Simulation summary

Task: estimate the r2SCAN molecular dynamics result for one impact of a neutral 4 eV Xe atom on Pt(111) without adsorbates (incidence angle 45° from the surface normal, impact parameters 1.84 and 1.91 Å to two top-layer Pt atoms, slab at 0 K) (remark: not checked against measurements; one trajectory, not a mean).
Answer: kinetic energy of the reflected Xe 2.51 eV, share of its energy that the reflected Xe keeps 62.7 %, exit angle of the reflected Xe (from the normal) 61 degrees and scattering angle of the reflected Xe (from its incident direction) 75 degrees